[HSE12s] FePdAs (P4/nmm), on the lattice of FePdP: calculated VBM–CBM gap = 0.00 eV
[r²SCAN+rVV10] Cr3Si-type Nb₃Si: calculated VBM–CBM gap = 0.00 eV [observed: band gap 0 eV (A15, a metal, no gap)]
[HSE06] Ca₂BiGaS₅ (Cmc2₁), at 6 GPa: calculated VBM–CBM gap = 2.36 eV
[HSE06] Pb5Hg2Se2Te5 (R3m): calculated VBM–CBM gap = 0.36 eV
[HSE06] GaSc2N3 (Imm2): calculated VBM–CBM gap = 3.91 eV
[PBEsol] ordered In₀.₂₅Ga₀.₃₇₅Al₀.₃₇₅As (P3m1), P3m1 order with 40% unlike pairs (remark: doubtful: the gap is so narrow that the bands may be crossed or inverted): calculated VBM–CBM gap = 0.13 eV
[HSE06] Ba₂SrZr₂TiO₉ (P3̄m1), on the lattice of Ba2SrZr2PbO9: calculated VBM–CBM gap = 3.90 eV
[r2SCAN] Lu₂Co₃NiSi₄ (I2₁2₁2₁): calculated VBM–CBM gap = 0.00 eV
[HSE06] Ta5C3P2 (R-3m), +1.5% uniaxial strain along [0001]: calculated VBM–CBM gap = 0.00 eV
[HSEsol] full-Heusler TiFe₂Ge: calculated VBM–CBM gap = 1.68 eV
[LDA] Sr2Rh2Ni (Immm): calculated VBM–CBM gap = 0.00 eV
[r²SCANh] RbKCdO₂ (I4mm): calculated VBM–CBM gap = 2.77 eV
[SCAN] ordered LiTaSe₀.₅Te₁.₅ (P3m1), at 1 GPa: calculated VBM–CBM gap = 0.74 eV
[r2SCAN] CdI2-type ZrTe₂, +1% uniaxial strain along [11-20]: calculated VBM–CBM gap = 0.00 eV
[B1WC] CaPS3 (R-3): calculated VBM–CBM gap = 3.87 eV
[HSE06] ordered Cs₂KSb₀.₅P₀.₅ (P6̄m2): calculated VBM–CBM gap = 0.70 eV
[mBEEF] ZnAsP (I2₁2₁2₁), on the lattice of CdAsP: calculated VBM–CBM gap = 0.39 eV
[r2SCAN] Pd₃In₇ (Im3̄m), -1.2% uniaxial strain along [001]: calculated VBM–CBM gap = 0.00 eV
[HSE06] Ag₂Se (Cmcm): calculated VBM–CBM gap = 1.44 eV [observed: Ag2Se (P212121): band gap 0.07 eV (approximate)]
[GW (G₀W₀@r²SCAN)] ordered GaSe₀.₂₅S₀.₇₅ (C2/m), C2/m order with 44% unlike pairs: calculated VBM–CBM gap = 2.71 eV
[r2SCAN] ZrFePb₂O₆ (Fm3̄m): calculated VBM–CBM gap = 0.00 eV
[HSE06] Sr4MgZn3Ge4 (Imm2): calculated VBM–CBM gap = 0.00 eV
[HSE06] Ni₃ZnO₇ (R3̄), +2% biaxial strain in the (0001) plane, other dimensions held: calculated VBM–CBM gap = 2.49 eV
[DD-r²SCANH] Si (C2/m), +3.6% biaxial strain in the (010) plane: calculated VBM–CBM gap = 1.22 eV [observed: unstrained Si (phase not stated): band gap 1.12 eV (298 K, indirect, bulk)]
[r²SCAN+rVV10] Ta2Nb7 (C2/m), at 2 GPa: calculated VBM–CBM gap = 0.00 eV
[rSCAN] TiSnPtSe₆ (P3m1): calculated VBM–CBM gap = 0.00 eV
[PBEsol] Ba2TaPt4Si3 (P-4m2): calculated VBM–CBM gap = 0.00 eV
[HSE06] Pb3Ag2Zn2P4 (P-3m1): calculated VBM–CBM gap = 0.00 eV
[PBEsol] BiPb₂NbO₆ (Amm2): calculated VBM–CBM gap = 1.54 eV
[PBE0@PBE] AlB5N6 (P3m1): calculated VBM–CBM gap = 5.50 eV
[r2SCAN] NbP₂ (C2/m), +2% biaxial strain in the (001) plane: calculated VBM–CBM gap = 0.00 eV
[HSE06] TiIrO₄ (P4̄2₁m): calculated VBM–CBM gap = 0.00 eV